First-principles data

crystal & space group & system & method & substitution energy E$_{sub}$ [eV] \\
\hline
Nb2WCN2 & P3m1 & P-on-C substitution, 1 of 4 replaced & PET-MAD-S 1.6 (machine-learned potential) & 1.21 \\